First-principles data

1. Co3Ir (P-6m2), -2% biaxial strain in the (0001) plane: PBE electronic density of states near the Fermi level (within about 0.2 eV) 1.174 states/eV per atom, average Fermi velocity 2.764 10⁵ m/s, spin polarisation in the vicinity of the Fermi level -4.86 %, maximum spin magnetic moment on a single atom 1.709 Bohr magnetons
2. Mn2CdZn (P4/mmm): LDA (VWN) electronic density of states near the Fermi level (within about 0.2 eV) 0.866 states/eV per atom, average Fermi velocity 3.108 10⁵ m/s, spin polarisation in the vicinity of the Fermi level -65.72 %, maximum spin magnetic moment on a single atom 3.130 Bohr magnetons
3. AlInP2 (P-3m1): PBEsol+D3(BJ) electronic density of states near the Fermi level (within about 0.2 eV) 0.401 states/eV per atom
4. NiCoIrTa (Pmmm): TPSS electronic density of states near the Fermi level (within about 0.2 eV) 0.483 states/eV per atom, average Fermi velocity 3.237 10⁵ m/s, spin polarisation in the vicinity of the Fermi level -56.98 %, maximum spin magnetic moment on a single atom 0.668 Bohr magnetons
5. PtNi2Co2Si3 (Pm): r2SCAN electronic density of states near the Fermi level (within about 0.2 eV) 0.517 states/eV per atom, spin polarisation in the vicinity of the Fermi level -15.88 %, maximum spin magnetic moment on a single atom 1.381 Bohr magnetons
6. ordered Zn0.5Cd0.5O (P4/mmm), +3.6% biaxial strain in the (100) plane, other dimensions held: LDA electronic density of states near the Fermi level (within about 0.2 eV) 0.117 states/eV per atom, energy difference ΔE with respect to the unstrained lattice 33.48 meV atom⁻¹, average of the two in-plane principal stresses (tension taken as positive) 12.30 GPa
7. Ta2Nb2AsP3 (Pmm2), +2.4% uniaxial strain along [100]: optB86b-vdW (remark: doubtful: the k-mesh, or the interpolation on it, may be too coarse) electronic density of states near the Fermi level (within about 0.2 eV) 0.122 states/eV per atom
8. Ni4Sn3Si (Pm), -1.5% biaxial strain in the (010) plane: WC electronic density of states near the Fermi level (within about 0.2 eV) 0.317 states/eV per atom
9. WSnS3Se (P3m1), +2% biaxial strain in the (0001) plane, other dimensions held: r2SCAN+rVV10 electronic density of states near the Fermi level (within about 0.2 eV) 0.221 states/eV per atom
10. ReWS2Se2 (P3m1): SCAN electronic density of states near the Fermi level (within about 0.2 eV) 0.455 states/eV per atom
11. RuMo (P-6m2), -3.6% biaxial strain in the (0001) plane, other dimensions held: PBE electronic density of states near the Fermi level (within about 0.2 eV) 0.796 states/eV per atom, average Fermi velocity 5.833 10⁵ m/s, energy difference ΔE with respect to the unstrained lattice 89.18 meV atom⁻¹, average of the two in-plane principal stresses (tension taken as positive) -29.48 GPa
12. AgCo (P-3m1), on the lattice of CoCu: LAK electronic density of states near the Fermi level (within about 0.2 eV) 0.381 states/eV per atom, average Fermi velocity 6.693 10⁵ m/s, spin polarisation in the vicinity of the Fermi level -43.30 %, maximum spin magnetic moment on a single atom 1.795 Bohr magnetons